{"formula": "Al4Co", "sg": "#65", "xc": "r²SCAN", "mean energy of a set of vacancies [eV]": 1.31}
{"formula": "PtSr2", "sg": "#225", "xc": "r2SCAN+rVV10", "mean energy of a set of vacancies [eV]": 1.11}
{"formula": "Ca2Sc3Ge4", "sg": "Pnma", "xc": "r²SCAN", "mean energy of a set of vacancies [eV]": 1.50}
{"formula": "Al2NbZr3", "sg": "#164", "xc": "r²SCAN", "mean energy of a set of vacancies [eV]": 2.27}
{"formula": "AuNb6Pd", "sg": "#200", "xc": "r²SCAN", "mean energy of a set of vacancies [eV]": 2.23}
{"formula": "Ti2NbMo2ReRu", "sg": "Pnma", "xc": "r²SCAN", "mean energy of a set of vacancies [eV]": 3.01}
{"formula": "LiSc4Zn3", "sg": "#139", "xc": "r²SCAN", "mean energy of a set of vacancies [eV]": 1.09}
{"formula": "AlPt5Y", "sg": "#123", "xc": "r²SCAN", "mean energy of a set of vacancies [eV]": 1.13}